Computed values

* SrTb$_2$O$_4$ [Pnma]: DFT-HSE06 ε$_{inf}$ 3.75, index of refraction 1.94, birefringence magnitude 0.048, sub-bandgap reflectance 0.102, electronic polarizability 11.8 Å³ per formula unit